Computed values

bare AlN(10-10), surface Al atom (bonded to 3 N, and to Cl of the adsorbate; level with the adsorbate-free surface's top heavy atom) beside intact adsorbed MoO2Cl2, coverage 1.08 per nm² | r2SCAN+rVV10 (remark: partly dissociated, with a bond stretched by over 18%; at best metastable, as a reacted form is lower) | Al-N bond length (min) 1.84 Å | max. Al-N bond distance 1.96 Å | r(Al_surf–Cl_ads) 2.18 Å